First-principles data

r²SCAN predicts that orthorhombic LuCoH₃ (Cmcm, no. 63) has a crystal density of 9.13 g/cc, an E_hull (compound itself excluded from the hull) of 15 meV/atom and a cohesive energy per atom of 3.75 eV per atom.